First-principles data

UNI in P4/nmm, no. 129
functional: rVV10+SOC
largest spin moment on one atom: 1.686 μB
largest orbital moment on one atom, in size: 1.797 μB

TaPtS4 in P2/m, on the lattice of TaPtSe4
functional: r²SCAN+D3(BJ)
mean distance to the nearest neighbour: 2.449 Å
mean distance from the S site to its 3 nearest neighbours: 2.470 Å

Mn2MgC in R3m, no. 160
functional: DFT (PBEsol)
longitudinal speed of sound in a polycrystal: 6.093 km/s
transverse speed of sound in a polycrystal: 3.766 km/s
elastic Debye temperature: 542.4 K

V2TiBaO8 in P-3m1, no. 164
functional: DFT (r2SCAN)
bulk modulus: 79 GPa